DFT results

crystal  symmetry  case  theory  remark  result
SiI₂ on Ni/Si-terminated NiSi(111)  -  -  r²SCAN+rVV10//rev-vdW-DF2  the same calculation in rev-vdW-DF2 missed its lab check on binding energies; the surface itself rearranges; a bond is so stretched that an adsorbate may be little more than its pieces; some starts fell apart, so it may be short-lived  harmonic Gibbs free energy of adsorption at 10 Pa and 200 °C -1.96 eV; harmonic Gibbs free energy of adsorption at 10 Pa and 300 °C -1.69 eV; harmonic Gibbs free energy of adsorption at 10 Pa and 400 °C -1.42 eV
self-diffusion along the Σ9 (221) symmetric [1-10] tilt boundary of an fcc Al bicrystal  -  -  DFT-PBEsol  the same calculation in r2SCAN missed its lab check  Q = E_f + Em along [1-10] (E_f = 0 if no defect must form) 0.75 eV; Q = E_f + Em along [11-4] (E_f = 0 if no defect must form) 0.75 eV; minimum activation energy over directions, referenced to bulk diffusion -0.64 eV
bare RuAl(110)  -  C atom (bonded to 2 H, C and Ru; one of 2 alike) of intact adsorbed tricarbonyl(2,3-dimethylbutadiene)ruthenium, coverage 1.00 per nm²  r²SCAN ΔSCF on r²SCAN+rVV10 geometries  its lab check passed, but had no case like this; at best metastable, as a reacted form is lower  binding energy Eb of the carbon 1s level with respect to the Fermi energy after calibration to one experimental line 283.65 eV
ZnO  -  substitutional Cr on the Zn site  DFT-r2SCAN  -  net atomic charge of Cr from Bader analysis, defect charge state +2 1.99 e; net atomic charge of Cr from Bader analysis, defect charge state +1 1.79 e
F-adsorbed Ru(0001) (θ = 11.9 F/nm², initially adsorbate-free surface)  -  reaction F(g) → F(surface), lateral cell area of 0.76 nm²  RPBE//r²SCAN+rVV10  r2SCAN+rVV10 missed its lab check  average reaction energy from zero to this coverage -3.52 eV
amorphous In-Ga-Zn oxide (In:Ga:Zn = 5:1:3)  -  In atom (bonded to 5 O; 2.60 Å from the defect) at interstitial H (charge +1; as a hydroxyl; nearest metals In at 2.6 Å, Zn at 2.6 Å, In at 2.6 Å, In at 2.6 Å and In at 2.7 Å)  DFT-r2SCAN  not checked against measurements; a learned potential made the glass; without the cell's charged background, about 0.2 eV higher per unit of positive charge; with the core hole its sign may differ  initial-state In 1s core-level shift (CLS) from the mean In binding energy in the defect-free film -0.07 eV; initial-state indium 1s core-electron binding energy minus that of the same atom without the defect 0.17 eV
one Zn atom on free-standing monolayer 1H-MoS2 with one S vacancy in the upper face  -  where it lands from above  r²SCAN+rVV10  this method missed its lab check  z coordinate relative to the sheet's mid-plane 1.80 angstrom
monoclinic HfO₂  -  Hf monovacancy, μ_tot(q = 0) = 0 μB, μ_tot(q = -1) = 1 μB  DFT-HSE06  -  (0/-1) defect level above the top of the valence band 1.99 eV; (0/-1) defect level below the bottom of the conduction band 3.73 eV
gaseous CoO2  -  name: cobalt dioxide  B2GP-PLYP-D3(BJ)//ωB97X-D3(BJ)  not checked against measurements; a ground state's spin is unsure  vertical ionisation energy (VIE) 10.73 eV; EA (vertical) 3.09 eV; EA_ad 3.22 eV
bare Mo(110) versus amorphous HfO2 with 6.7 OH per nm²  -  initial uptake of tetrakis(dimethylamido)hafnium after the inhibitor (dimethylamino)trimethylsilane (100 Pa; a full layer wherever it stays), precursor at 10 Pa  transition-state theory on rev-vdW-DF2//r²SCAN+rVV10 (no better than guessing on published processes)  this method missed its lab check on sticking probabilities; first steps on ideal surfaces, not a film's selectivity; one patch of a glass that a learned potential made; the limits are for a further step that takes 1 s or no time; this approach missed its lab check on selectivity; uptake on HfO2 is rough; uptake on Mo(110) may be too high  lower bound on the base-10 logarithm of the uptake rate on Mo(110) relative to HfO₂ at 150 °C -8.9; lower bound on the base-10 logarithm of the uptake rate on Mo(110) relative to HfO₂ at 250 °C -7.0; maximum log10 ratio of uptake rates, Mo(110) over HfO₂, at 150 °C (upper bound) 4.0; maximum log10 ratio of uptake rates, Mo(110) over HfO₂, at 250 °C (upper bound) 3.3
Ge  -  Ti interstitial, in the energetically most favorable arrangement on its migration route  DFT-HSE06  the same calculation in r2SCAN missed its lab check  relaxation volume of the defect with charge +1, electron chemical potential at the VBM 13.0 Å3; relaxation volume of the defect with charge +1, electron chemical potential at the CBM 21.2 Å3
H_i in a-In-Ga-O (In:Ga = 1:2)  -  q = -1, d(H–Ga) = 1.54 Å, d_min(H···O) = 2.56 Å  DFT-r2SCAN  a learned potential made the glass; this method's wavenumbers just missed their lab check  maximum harmonic vibrational wavenumber of H 2017 cm-1; QB(H) -0.38 e
amorphous Al₂O₃ with 7.2×10¹⁴ OH/cm²  -  tricarbonyl(cycloheptatriene)molybdenum adsorbed on a full inhibitor layer of ethanol (bound by EtOH + OH* → C2H5O* + H2O; 5.4 per nm²), less one molecule per cell,, lateral cell area: 1.11 nm²  transition-state theory on rev-vdW-DF2//r²SCAN+rVV10  not checked against measurements; one patch of a glass that a learned potential made; the slab has a lower form; with estimated vibrations  molecular desorption activation energy from the local Arrhenius slope at 250 °C 0.79 eV; lg(k_des/s⁻¹), molecular desorption, T = 150 °C 9.8; lg(k_des/s⁻¹), molecular desorption, T = 250 °C 11.6; lg(k_des/s⁻¹), molecular desorption, T = 350 °C 12.8
orthorhombic TiSi₂  Cmcm  H at a vacancy trap on the Ti sublattice, H coordinated by 2 Si and 2 Ti  DFT-r2SCAN  not checked against measurements  binding energy of interstitial hydrogen to the vacancy excluding ZPE (positive for attraction) 0.34 eV; ZPE-corrected binding energy of interstitial hydrogen to the vacancy (positive for attraction) 0.37 eV
Co(CH3CH(CH2)NC(CH3)NCH(CH3)CH3)(iPr-amd) adsorbed on Co/Si-terminated CoSi(100)  -  iPr-amd: N,N'-diisopropylacetamidinate  optB88-vdW//rev-vdW-DF2  the same calculation in rev-vdW-DF2 missed its lab check  formation energy relative to Co(s), CH₄(g), NH₃(g) and H₂(g) 10.55 eV
t-phase Hf₀.₅Zr₀.₅O₂ (space group P42/nmc) with 3.12 cation% La and 3.12 cation% Ta  -  unstressed, disorder represented by a single Hf₁₅Zr₁₅LaTaO₆₄ quasirandom cell  r²SCAN+rVV10  -  La effective coordination number 7.8; mean bond length around La 2.395 angstrom; Hf effective coordination number 6.5; mean bond length around Hf 2.136 angstrom; Zr effective coordination number 6.6; mean bond length around Zr 2.151 angstrom